We ran r2SCAN on a Ga atom (bonded to 4 O; 3.88 Å from the defect) at an O vacancy with one H 2.1 Å away (charge -1; as H on metal; the missing O was bonded to 3 Ga; the metals nearest to the vacant site are Ga at 1.4 Å, Ga at 1.6 Å, Ga at 2.2 Å, Ga at 3.2 Å and Ga at 3.6 Å) in amorphous form of Ga2O3 (remark: not checked against measurements; a learned potential made the glass; metals trap two of the electrons; without the cell's charged background, about 0.2 eV higher per unit of positive charge; with the core hole its sign may differ) and found that its initial-state ΔBE(Ga 1s) vs. the Ga mean in the defect-free film is 0.47 eV and its ΔEB(Ga 1s, initial state) with respect to the same site in the defect-free cell is 0.36 eV.
When a Ga atom (bonded to 5 O; to 6 O without the defect; 2.15 Å from the defect) at an O vacancy (charge +2; the missing O was bonded to 3 Ga; nearest metals Ga at 2.2 Å, Ga at 2.4 Å, Ga at 2.5 Å, Ga at 2.5 Å and Ga at 2.8 Å) in gallium zinc oxide (amorphous, 5 Ga per 1 Zn) is calculated with r2SCAN (remark: not checked against measurements; a learned potential made the glass; includes a lasting rearrangement of the glass; without the cell's charged background, about 0.2 eV higher per unit of positive charge; with the core hole its sign may differ), the initial-state ΔBE(Ga 1s) vs. the Ga mean in the defect-free film is -0.15 eV and the ΔEB(Ga 1s, initial state) with respect to the same site in the defect-free cell is 0.19 eV.
When a Ga atom (bonded to 4 O; 3.96 Å from the defect) at an O vacancy (charge 0; the missing O was bonded to 3 Ga; nearest metals Ga at 1.9 Å, Ga at 2.2 Å, Ga at 2.4 Å, Ga at 2.6 Å and Ga at 3.9 Å) in indium gallium oxide (amorphous, 1 In per 5 Ga) is calculated with r2SCAN (remark: not checked against measurements; a learned potential made the glass; with the core hole its sign may differ), the initial-state ΔBE(Ga 1s) vs. the Ga mean in the defect-free film is 0.24 eV and the ΔEB(Ga 1s, initial state) with respect to the same site in the defect-free cell is 0.11 eV.
We ran r2SCAN on a Ga atom (bonded to 3 O and 1 H; to 4 O without the defect; 1.80 Å from the defect) at an O vacancy holding one H (charge +1; as H on metal; the missing O was bonded to 2 Ga and 1 Zn; nearest metals Ga at 1.9 Å, Ga at 1.9 Å, Zn at 2.3 Å, Zn at 3.6 Å and Zn at 3.7 Å) in amorphous InGaZnO_x (In/Ga/Zn molar ratio 1/4/1) (remark: not checked against measurements; a learned potential made the glass; without the cell's charged background, about 0.2 eV higher per unit of positive charge; with the core hole its sign may differ) and found that its initial-state ΔBE(Ga 1s) vs. the Ga mean in the defect-free film is 0.60 eV and its ΔEB(Ga 1s, initial state) with respect to the same site in the defect-free cell is 0.81 eV.
When a Ga atom (with a share of the trapped electrons; neighbours O at 1.82, 1.87 and 1.99 Å; nearest metal In at 2.71 Å; 1.54 Å from the defect) at an O vacancy (charge 0; the missing O was bonded to 2 In and 1 Ga; nearest metals Ga at 1.5 Å, In at 1.7 Å, In at 2.5 Å, Ga at 2.8 Å and Zn at 3.1 Å) in amorphous InGaZnO_x (In/Ga/Zn molar ratio 2/3/1) is calculated with r2SCAN (remark: not checked against measurements; a learned potential made the glass; with the core hole its sign may differ), the initial-state ΔBE(Ga 1s) vs. the Ga mean in the defect-free film is 0.28 eV and the ΔEB(Ga 1s, initial state) with respect to the same site in the defect-free cell is 0.41 eV.